Computed values

PBEsol (partly with r2SCAN force constants) + T-matrix and Boltzmann transport gives substitutional Co on the Al site in AlN (aluminium nitride) (defects of charge +2 at 1×10²⁰ cm⁻³, no scattering by free electrons or holes, mean over crystal directions) (remark: the same calculation in r2SCAN missed its lab check on dopants that give free carriers; the defect's scattering is probably a little low; from a small supercell, whose images affect the defect strongly) a phonon thermal conductivity at 200 K of 246 W/(m·K), a phonon thermal conductivity at 400 K of 120 W/(m·K) and a phonon thermal conductivity at 600 K of 83.0 W/(m·K).
harmonic transition-state theory on rev-vdW-DF2 predicts that the reaction Rh(Me-amd)(CO)2* → Rh(CH3NC(CH3)NCH2)(CO)2* + H* on Rh(111) precovered with 23.5 B per nm² (1.57 nm² cell, Me-amd: N,N'-dimethylacetamidinate) (remark: this method missed its lab check on clean surfaces' barriers; the layer has a lower arrangement that the search missed; the surface itself rearranges; the search may have missed a lower arrangement of the layer) has a log10 of the reaction probability per incident gas molecule at 300 °C of 0.0.
ωB97M-V//ωB97X-D3(BJ) predicts that the gas-phase dissociative ionization e⁻ + SiF(NMe2)2 → SiF(NMe2) + NMe2⁺ (rearranged) + 2 e⁻ (remark: not checked against measurements) has a thermodynamic threshold energy at 0 K of 7.48 eV.
r²SCAN predicts that a Ga atom (bonded to 4 O; 3.95 Å from the defect) at interstitial H (charge -1; as a hydroxyl; nearest metals Zn at 2.3 Å, Ga at 2.3 Å, In at 2.5 Å, Ga at 2.8 Å and Ga at 3.0 Å) in In-Ga-Zn oxide (amorphous, 1:4:1 metal atomic ratio) (remark: such values missed their lab check; a learned potential made the glass; metals trap two of the electrons, and in HSE06 such forms are almost never as stable as charge +1; the sign means little, as η is near 1) has a ⁷¹Ga NMR quadrupolar coupling parameter C_Q of -9.4 MHz and a quadrupole asymmetry parameter η of 0.94.
HISS predicts that an O vacancy with added F near the interface of amorphous SiO2 on amorphous InGaZnO4 (0.1 Å into the amorphous SiO2 from interface 2) (remark: one site in one model; not checked against measurements) has a F binding energy at fixed charge state q = +1 (free-atom reference, positive = bound) of 7.08 eV, a F binding energy at fixed charge state q = 0 (free-atom reference, positive = bound) of 4.99 eV and a binding energy of F relative to a free F atom (positive if bound), Fermi level at the CBM of amorphous InGaZnO4 of 5.72 eV.
PBEsol ΔSCF on r2SCAN+rVV10 geometries gives an O atom (bonded to H and C; donating an H bond to O) of intact adsorbed HCOOH on bare β-Ga2O3(010) (coverage 0.73 per nm²) (remark: its lab check passed, but had no case like this; the surface is metastable, as it has a lower form; at best metastable, as a reacted form is lower; a bond of the surface opens) a binding energy E_b of the oxygen 1s level with respect to the vacuum level of the surface without adsorbates (calibrated to one measured line) of 537.81 eV and an O 1s BE shift from the substrate signal of 1.39 eV.
r²SCAN predicts that cleavage along the (100) plane of HfO2 (hafnium(IV) oxide) (space group P4_2/nmc) (tetragonal structure, cut between atomic planes 1.79 Å apart, mixed Hf–O termination on both sides) (remark: on a k-mesh that may miss the band edges) has a computed band gap at a rigid opening of 0.15 Å of 5.05 eV, a computed band gap at a rigid opening of 0.3 Å of 4.81 eV, a computed band gap at a rigid opening of 0.45 Å of 4.58 eV, a computed band gap at a rigid opening of 0.6 Å of 4.38 eV, a computed band gap at a rigid opening of 0.8 Å of 4.16 eV and a computed band gap at a rigid opening of 1.05 Å of 3.96 eV.
RPBE//r2SCAN+rVV10 predicts that the reaction Zr* + TMEDA(g) → Zr(TMEDA)* (TMEDA = tetramethylethylenediamine) at a top Zr atom (originally bonded to 6 F; already out on the surface, 6.4 Å from its lattice site) on fluorinated monoclinic ZrO2(-111), with 18.0 F per nm² (in a rebuilt form of the surface, 1.33 nm² cell) (remark: not checked against measurements; the surface has many rebuilt forms, and lower ones may exist; the surface is metastable, as it has a lower form) has a reaction energy of the ligand's uptake of 0.34 eV.
r2SCAN+rVV10 gives the reaction Zr-O + NH3 → Zr-NH2 + H-O of one molecule with one Zr-O bond in Zr2Al2O7 with an amorphous structure (one site picked for a low TS, d(Zr–O) = 2.17 Å, CN(attacked Zr) = 7 O, CN(leaving O) = 1 Al + 2 Zr, angles to the bond at O = 99°, 138°) (remark: this method missed its lab check on reaction energies; a learned potential made the glass; other bonds change too; the search is unsure in glasses with a metal; the attacked bond doesn't fully break) a product-state energy with the free molecule plus empty glass as the zero of energy (negative = more stable) of 0.66 eV.
HSE gives a F–Fe defect pair (F_N–Fe_Ga) in GaN (gallium mononitride) (charge +2, spin 5/2, about Cs symmetry, nucleus: Ga with 4 N at 1.94 to 1.95 Å, 3.23 Å from the atom with the most spin) a ⁶⁹Ga quadrupole coupling constant of -6.54 MHz, a η of 0.12, a N↑ − N↓ in the atom's Voronoi cell of 0.013 electrons, a net s-electron spin within the atom's projector augmented-wave sphere of 0.002 electrons, a p-orbital spin population in the atom's PAW sphere of 0.008 electrons and a d-orbital spin population in the atom's PAW sphere of 0.005 electrons.
r2SCAN+rVV10 gives polar o-HfO2 co-doped on the cation sublattice with Ba (3.12%) and W (3.12%) (σ = 0, Hf30BaWO64 SQS (one configuration), lowest path found for P reversal of 32 f.u., no constraint on the path) (remark: not checked against measurements) an energy barrier to polarisation reversal, ΔE_b of 45.3 meV per formula unit.
HSE06 ΔSCF on r2SCAN geometries gives a hydroxyl's O at interstitial H (charge +1) in In-Ga-Zn oxide (amorphous, 2:1:1 metal atomic ratio) (remark: a learned potential made the glass; without the cell's charged background, about 0.2 eV higher per unit of positive charge; some sites aren't minima in HSE06; some sites include a lasting rearrangement of the glass) a chemical shift of the O 1s binding energy with respect to its average in the defect-free film, averaged over the 3 O atoms bound to 1 In and 2 Zn of 1.49 eV.
r2SCAN+rVV10 predicts that a slab model of the tetragonal ZrO2 (101) surface (P42/nmc, free-standing, 6 cation layers) (indexed on a 3.6 × 3.6 × 5.2 Å cell, with 2 H2O taken up on each face, doped with 1 Al for Zr and 1 interstitial H per 45 Å² cell, dopants in the middle layers) (remark: not checked against measurements; the doped film is only metastable) has a dopant solution energy (sources: corundum and H2O, sink: monoclinic ZrO2) of 1.177 eV per Al.
PBEsol ΔSCF on r2SCAN+rVV10 geometries gives a surface Zn atom (bonded to 4 O; 1.3 Å below the adsorbate-free surface's top heavy atom; one of 3 alike) beside intact adsorbed Si2H6 on hydroxylated wurtzite ZnO(0001) (5.6 bridging OH/nm²) (surface concentration Γ = 0.92 nm⁻²) (remark: its lab check passed, but had no case like this; the slab has an unscreened polarization field; the slab's own field lowers the top's lines by roughly 0.2 eV against the substrate's; at best metastable, as a reacted form is lower; a bond of the surface opens) a Zn 2p3/2 BE shift from the substrate signal of 0.52 eV.
harmonic transition-state theory on RPBE//rev-vdW-DF2 gives the reaction Ru(CH2CHCH2)2(cod)* → Ru(cyclo[CCH2CH2CHCHCH2CH2CH])(CH2CHCH2)2* + H* on Ru(0001) precovered with 7.5 CO per nm² (1.59 nm² cell, cod: 1,5-cyclooctadiene) (remark: the barrier may be too high, as the path starts above the reactants' lowest state; any barrier to entering the layer is left out; may be too fast, as any rise to the separated fragments isn't counted) a log10 of the probability of reaction per impinging gas molecule at 300 °C, provided the layer does not block it of -39.1.
r2SCAN ΔSCF gives an O atom (bonded to 1 Mg at 2.05 Å and 3 Hf at 2.11 to 2.19 Å; bonded to the added Mg; 4.3 Å into the monoclinic HfO2(010) from the electrode's outer plane) at Mg on Hf's site (3.2 Å into the monoclinic HfO2(010) from the electrode's outer plane) in a stack of TiN(001)/m-HfO2(010)/TiN(001) stack (remark: atoms' shifts narrowly missed their lab check; one small model of the interface; the stack has a lower, rebuilt form; the shift's zero is unsure by a few tenths of an eV) an O 1s binding energy shift referenced to the average in defect-free monoclinic HfO2(010) at 3–5.5 Å from the metal of 0.00 eV.